DFT results

## (11-20)-oriented Cd2STe surface in R3m, 8.7 Å slab
LAK results
remark: doubtful: it includes the strain energy of another functional's geometry
surface energy: 0.3 J m⁻²

## (10-10)-oriented MgHfAs2 surface in R-3m, 5.5 Å slab
TM results
electron affinity: 4.0 eV

## (100)-oriented SrLa2Sn2 surface in P4/mbm, 9.0 Å slab
r2SCAN meta-GGA results
mean nearest-neighbor separation: 3.119 Å
geometric slab thickness excluding atomic radii: 7.177 Å
minimum interatomic distance: 2.910 Å

## SnGe4 in I41/a, Ga incorporated on the Sn sublattice, on 1 of 6 sublattice sites
rev-vdW-DF2 results
electronic DOS in a window of about ±0.4 eV centered on the Fermi energy: 0.149 states/eV per atom

## Fe2Co3, (0001) film, about 8 Å thick ({111} on the underlying cubic axes), with Ni for the outermost Co
HSE06 hybrid DFT results
remark: doubtful: the cells may be in different spin or electronic states, so their differences needn't come from the stated change
electronic DOS in a window of about ±0.2 eV centered on the Fermi energy: 0.168 states/eV per atom
spin polarisation near the Fermi level: 12.53 %

## Rb4AuICl2 in P2/m, Te incorporated on the Cl sublattice (site 2 of 2), on 1 of 8 sublattice sites
HSE06 hybrid DFT results
ΔE_sub: 3.2 eV

## Cd3Zn3S4Se2 in C2
r²SCAN+SOC results
computed Eg (direct): 1.629 eV

## La8As5P in I-4, neutral As vacancy (site 2 of 2), 28-atom cell, from the pure elements
LAK results
remark: doubtful: it includes the strain energy of another functional's geometry
ΔEf: 3.9 eV